Computed values

Mn2PtNi5 (Pbam), neutral Pt vacancy, 32-atom cell
functional: WC
D(E) averaged from about 0.4 eV below to about 0.4 eV above EF: 1.188 states/eV per atom
spin polarisation in the vicinity of the Fermi level: 8.94 %
M_tot per cell: 37.46 μ_B
highest spin moment of any atom: 3.265 μ_B

tetragonal Nb-Mn-Rh compound NbMnRh6 (P4/mmm), neutral Mn vacancy, 32-atom cell
functional: r²SCAN+rVV10
D(E) averaged from about 0.4 eV below to about 0.4 eV above EF: 0.919 states/eV per atom
spin polarisation in the vicinity of the Fermi level: 8.26 %
M_tot per cell: 11.69 μ_B
highest spin moment of any atom: 3.969 μ_B

triclinic Ge1 Pd1 Se4 (P-1), Ge-site Ga, 1 in 6
functional: HISS
D(E) averaged from about 0.4 eV below to about 0.4 eV above EF: 0.158 states/eV per atom

monoclinic Sb1 Se1 (C2/m)
functional: rev-vdW-DF2
D(E) averaged from about 0.4 eV below to about 0.4 eV above EF: 0.221 states/eV per atom